Simulation summary

According to r2SCAN+rVV10, AlCl3 adsorbed on bare NiO(100) (coverage 0.73 per nm², intact) (remark: no Hubbard U) has a deformation energy of the surface of 0.55 eV, an adsorbate preparation energy of 0.76 eV, an interaction energy of the deformed adsorbate and surface of -4.40 eV, a nonlocal correlation contribution to the adsorption energy (dispersion) of -0.47 eV, an adsorption ΔZPE of 0.04 eV and a harmonic wavenumber of the highest-frequency adsorbate mode of 683 1/cm. At the RPBE//rev-vdW-DF2 level, the reaction HF* → F* + H* on Ni/Si-terminated NiSi(010) (axes b < a < c) (remark: the saddle is mainly another motion than the bond's breaking) shows an E_a from the adsorbed reactant of 0.12 eV and a transition-state level on the energy profile, with the gas-phase reactant as zero of 0.12 eV. At the rev-vdW-DF2 level, CH₃CHCHC(ads) → CH₂CHCHC(ads) + H(ads) on RhAl(110) with mixed Al/Rh termination (remark: the barrier may be far too high, as the path may not begin at the reactant's lowest pose) shows a d(C–H) at the transition state for the bond being cleaved of 1.52 Å, an absolute value of the transition-state imaginary frequency, frozen slab of 853 1/cm, a transition-state net Bader charge of the adsorbate of -0.93 e and a zero-point energy correction to the forward activation energy of -0.19 eV. At the r2SCAN+rVV10 level, one Na atom on a substrate-free 1H-MoTe₂ single layer with an isolated Te vacancy in the upper atomic plane of Te (adsorption minimum, atom coming from beneath the sheet) shows an atoms-in-molecules (AIM) charge on Na of 0.85 e, a local magnetic moment on the Na atom from Hirshfeld partitioning of 0.01 Bohr magnetons, a N↑ − N↓ of 1 Bohr magnetons and a shortest Na–Mo distance d_min of 3.29 Å.